r2SCAN predicts that Y2Cu2Ga (space group Cmmm) has an energy of formation of -0.44 eV/atom.

MACE-MPA-0 (machine-learned potential) predicts that SrTeO4 (space group P2/c) has an energy of formation of -1.93 eV/atom.